r2SCAN run on NbNi6Si [P-6m2, No. 187], cell parameters taken from NbNi6Ga finished: resistivity ρ at 300 K = 20.9 uOhm cm
r2SCAN run on Pb3O4 [Pbam, No. 55] finished: calculated energy gap = 1.35 eV; vs measured: Pb3O4 (P42/mbc): band gap 2.1 eV (n-type)